- SiH₄* dissociation to SiH₃* + H* at the (110) surface of molybdenum: RPBE//rev-vdW-DF2 (remark: not checked against measurements) reaction energy for separately adsorbed reactants and products -0.36 eV